Pb3HfSn2O9 (space group P4/mmm) by DFT (PBE) → directional harmonic mean hole mass ⟨1/mh*⟩⁻¹ 1.721 mₑ
ordered Mg0.25Zn0.75O (space group P3m1) by DFT (PBE) → directional harmonic mean hole mass ⟨1/mh*⟩⁻¹ 0.627 mₑ
ordered Sc0.25Ga0.25Al0.5N (space group Pm) by DFT-LDA (remark: doubtful) → directional harmonic mean hole mass ⟨1/mh*⟩⁻¹ 1.512 mₑ
CsLuTi2O6 (space group Amm2), under 1.5 GPa pressure by revTPSS → directional harmonic mean hole mass ⟨1/mh*⟩⁻¹ 1.339 mₑ
PbCdSe2 (space group P3m1) by DFT (PBE) → directional harmonic mean hole mass ⟨1/mh*⟩⁻¹ 0.649 mₑ, elastic stiffness constant C11 43.61 GPa, elastic stiffness constant C12 25.15 GPa, elastic stiffness constant C13 26.65 GPa, elastic stiffness constant C33 48.99 GPa
ordered Ge0.5Si0.5O2 (space group P21) by r2SCAN meta-GGA (remark: doubtful) → directional harmonic mean hole mass ⟨1/mh*⟩⁻¹ 3.563 mₑ
ordered Ge2.5Si0.5N4 (space group I-4) by DFT (PBE) (remark: doubtful) → directional harmonic mean hole mass ⟨1/mh*⟩⁻¹ 1.481 mₑ
ordered Hf0.4Zr0.2Ti0.4S2, 2D slab, -1% in-plane uniaxial strain perpendicular to the shortest lattice vector by DFT (PBEsol) → directional harmonic mean hole mass ⟨1/mh*⟩⁻¹ 0.187 mₑ, strain energy 1.060 meV atom⁻¹, uniaxial stress (tension positive) -0.809 N/m